DFT results

hydroxylated (101) face of α-cristobalite SiO₂ with 4.9 OH nm⁻² present as single silanols, gain peak (mostly the O-H stretch of OH bonded to Si) in the infrared difference spectrum (after less before, reacting groups only, field normal to the surface, 20 cm-1 line width) of the step O-SiMe3* + MoO2Cl2 → O-MoO2Cl* + SiMe3Cl (earlier: SiMe3(NMe2) binds at O-H and loses NMe2 as HNMe2), 1.6 nm² cell
functional: r2SCAN+rVV10
remark: such values missed their lab check in r2SCAN+rVV10; the product may have lower forms
harmonic wavenumber: 3835 cm-1

clean, 2×1-reconstructed (001) face of silicon, band of the antisymmetric stretch of H bonded to Ge and Si (one mode per cell) at the reacting site after the step Ge2H6(g) → Ge2H5* + H* (at the two atoms of one dimer (bare Ge and bare Ge)), 2.4 nm² cell
functional: r2SCAN+rVV10
remark: the product may have lower forms
harmonic wavenumber: 1694 cm-1
harmonic wavenumber with D in place of H: 1201 cm-1

amorphous HfO₂ with a surface OH density of 6.7 nm⁻², band of the O-H stretch of hydrogen-bonded OH bonded to two Hf (the higher in wavenumber of 2 such; one mode per cell) at the reacting site after the step O-HfCl3* + H2O → O-HfCl2(OH)* + HCl (earlier: HfCl4 binds at O-H and loses Cl as HCl), 1.2 nm² cell
functional: PBEsol
remark: such values missed their lab check in r2SCAN+rVV10; one small patch, and a learned potential made the glass; the product may have lower forms
harmonic wavenumber: 3307 cm-1